Computed values

| Crystal | Space group | Case | Method | Result |
|---|---|---|---|---|
| LiKSO4 | I-4 | on the lattice of LiAgSO4 | hybrid DFT (HSE06) | calculated smallest valence-to-conduction band gap at the same k-point 7.743 eV |
| Pt3Ni3GeSi2 | I-4m2 | at 8 GPa | DFT (r2SCAN) | a-axis length 3.751 Å; unit cell dimension c 17.67 Å; density 11.89 g/cm³; mean NN distance 2.354 Å; shortest bond length from Ni to its first coordination sphere 2.326 Å; largest Ni–ligand distance in the first coordination shell 2.817 Å |
| Ba2IrO4 | I4/mmm | +1% biaxial strain in the (001) plane | r2SCAN+SOC | mean atomic volume 15.6 Å^3/atom |
| Pb3ZnHg2Te6 | Cmmm | - | DFT (r2SCAN) | mean atomic volume 31.1 Å^3/atom |
| PtPdSi2 | P21/m | -3% biaxial strain in the (100) plane | DFT (r2SCAN) | calculated band gap Eg 0.00 eV |
| MgCd2Te3 | Cc | +1% uniaxial strain along [010], other dimensions held | MACE-MPA-0 (machine-learned potential) | E_strain 0.577 meV per atom; stress along the uniaxial loading direction (positive for tension) 0.512 GPa |
| ScHfIrCo | F-43m | +1% biaxial strain in the (110) plane | DFT-PBEsol | net magnetization 0.21 Bohr magnetons per atom |
| Sn2Ta2O7 | C2/m | +1% biaxial strain in the (001) plane | hybrid DFT (HSE06) | calculated smallest valence-to-conduction band gap at the same k-point 2.899 eV |